First-principles data

Compound & System & Method & Remark & Result \\
\hline
free-standing (100) slab of antipolar orthorhombic (Pbca) HfO$_2$ with 6 cation layers & indexed using lattice constants 10.0 × 5.2 × 5.0 Å, uncoated, variable-cell relaxation in plane, as-cut area basis & r2SCAN on r2SCAN+rVV10 geometries & not checked against measurements & surface energy (mean of both faces) 2.09 J/m²; energy relative to the bulk monoclinic (P21/c) phase 616.3 meV per cation; energy of the crystal that it was cut from relative to the bulk monoclinic (P21/c) phase 44.1 meV per cation; magnitude of the difference between its faces' vacuum levels 0.00 eV \\
cubic-derived (Fm-3m) ZrO$_2$ (111) film with 5 layers of metal ions and vacuum on both sides & clean slab with symmetry constraints & PBEsol on r2SCAN+rVV10 geometries & not checked against measurements; keeps its phase only while its symmetry is held & surface energy (mean of both faces) 1.02 J/m²; energy relative to the bulk monoclinic (P21/c) phase 428.0 meV per cation; magnitude of the difference between its faces' vacuum levels 0.00 eV \\
free-standing (110) slab of tetragonal (P42/nmc) Hf$_{0.5}$Zr$_{0.5}$O$_2$ with 6 cation layers & Miller indices referred to a 3.6 × 3.6 × 5.2 Å cell, alternating Hf and Zr planes, under -3% biaxial strain, clean surfaces & r2SCAN on r2SCAN+rVV10 geometries & not checked against measurements; it may have no barrier to the lower form; only metastable & surface energy (mean of both faces, relative to the equally strained crystal) 1.68 J/m²; energy relative to the bulk monoclinic (P21/c) phase without strain 656.8 meV per cation; magnitude of the difference between its faces' vacuum levels 0.00 eV \\
self-supporting (001)-cut sheet of tetragonal anatase (I41/amd) TiO$_2$ made up of 2 layers of cations & no adsorbates & r2SCAN+rVV10 & not checked against measurements & surface energy (mean of both faces) 1.31 J/m²; magnitude of the difference between its faces' vacuum levels 0.00 eV \\
6-cation-layer α-Al$_2$O$_3$(11-20) slab (corundum, R-3c) in vacuum & indexed with a = 4.8 Å, b = 4.8 Å, c = 13.0 Å, coverage of 2 NH$_3$ per 36 Å² on each surface & r2SCAN+rVV10 & not checked against measurements & surface energy (mean of both faces, relative to the crystal and free NH3 at 0 K) 0.95 J/m²; energy relative to the bulk α (corundum, R-3c) phase and free NH3 at 0 K 175.3 meV per cation; energy change from the bare film (per NH3 taken up, negative if favorable) -1.759 eV \\